First-principles data

- Ti4As4TeSe3 (space group C2): r²SCAN volumetric mass density 6.362 g/cm3, mean distance to the closest neighbouring atom 2.600 angstrom, unit cell dimension a 6.220 angstrom, b 12.38 angstrom, cell parameter along the c axis 6.222 angstrom, conventional unit cell angle β 111.2 degrees
- BiSbSTeSe (space group Cm), +1% biaxial strain in the (100) plane: PET-OMat-S+D3(BJ) (machine-learned potential) (remark: without LO-TO splitting) highest-frequency Γ mode without LO–TO splitting 229 cm-1
- MgIr2In (space group P4/mmm): LDA computed electronic band gap 0.00 eV
- Mn8B3C (space group P422): LAK (remark: doubtful: it includes the strain energy of another functional's geometry) E_form 0.45 eV per atom
- Ba2LuAsO6 (space group Fm-3m): r²SCAN low-frequency dielectric constant 18.9
- LaScCN2O2 (space group P3m1): WC cell volume per atom 14.0 A^3/atom
- Hf3Zn2Ga (space group P-3m1): GGA-PBEsol direction-averaged ωp 3.857 eV, Drude ħω_p (ab-plane component) 3.880 eV, Drude ħω_p (c-axis component) 3.811 eV, ρ0λ averaged over transport directions 14.24 10⁻¹⁶ Ω m², product of resistivity and electron mean free path in the ab plane 14.04 10⁻¹⁶ Ω m², ρ0 × λ (∥ c) 14.65 10⁻¹⁶ Ω m²
- Ag2HgSnS2Se2 (space group Fmm2), +1.2% biaxial strain in the (001) plane: PET-OMAD-S (machine-learned potential) energy difference ΔE with respect to the unstrained lattice 0.925 meV atom⁻¹, ⟨σ∥⟩ (tension positive) 0.454 GPa
- Al2TeSSe (space group Cc): r²SCAN (remark: doubtful) electron effective mass 0.48 m_e
- CdLu2SiO6 (space group R-3): EV93 (remark: doubtful) hole effective mass (harmonic mean over directions) 2.170 m_e
- TiAu4Zn3 (space group P4/mmm): GGA-PBEsol compression modulus 145 GPa
- Cs2TeF4Cl2 (space group I4/mmm): HSE computed electronic band gap 4.09 eV